Calculated properties

GeHg2O4 (Fddd, orthorhombic), two-dimensional (2D) nanosheet, 1-layer; PBE+D3(BJ); IP: 6.84 eV
Al4GaP4Sb (Cm, monoclinic); GGA-PBE; hole effective mass (harmonic mean over directions): 0.350 m_e; alloy formation enthalpy from the Imm2 parent compounds Ga5P4Sb and Al5P4Sb: 9.617 meV/atom
TiCuAl (P3m1), neutral Cu-on-Ti antisite, 27-atom cell, from the pure elements; GGA-PBE; E_form: 0.10 eV
GeHfN8Si4 (Pm, monoclinic), neutral V(Si) defect (site 2 of 4), calculated in a cell of 42 atoms; GGA-PBEsol (remark: doubtful: the moment doesn't fit the electron count, so bands are partly filled on this k-mesh); total spin moment m_s of the cell: 3.889 Bohr magnetons; largest on-site spin moment: 0.729 Bohr magnetons
L10 FeNi (101) surface, film thickness 12.3 Å; GGA-PBE; magnetic moment per atom: 1.67 μ_B/atom
GaIn3Se4 (Pm, monoclinic), two-dimensional (2D) nanosheet, 1-layer; r2SCAN+D4; calculated bandgap: 2.05 eV
rock-salt rubidium hydride (110) surface, film thickness 8.4 Å; PBE+D4; electron affinity: 0.78 eV
tantala (Pmmn, orthorhombic); r2SCAN+rVV10 (remark: doubtful: it includes the strain energy of another functional's geometry); formation enthalpy: -3.13 eV/atom [experimental value: Ta2O5 (β): formation enthalpy = -489 kcal/mol (powder, 298.15 K, combustion bomb calorimetry)]
C2NTaZr2 (I4/mmm, tetragonal), neutral V(N) defect, supercell size: 30 atoms, reference: pure elements; AM05 (remark: doubtful: it includes the strain energy of another functional's geometry); E_form: 2.58 eV
Mg3Cd3S4Se2 (Cm), neutral S vacancy (site 4 of 4), 36-atom cell, from the pure elements; GGA-PBEsol; E_form: 2.49 eV
Pd2Si (P-62m), (10-10) surface, 5.7 Å film; GGA-PBE; DOS within ~0.2 eV of E_F: 0.316 states/eV per atom
cubic barium tin oxide (Pm-3m, cubic), K(Ba) defect, 25% K substitution; GGA-PBE; cell length a: 4.169 Å; ⟨d_NN⟩ (dopant site, 12-fold coordination): 2.991 Å; relative change in mean atomic volume: -0.394 %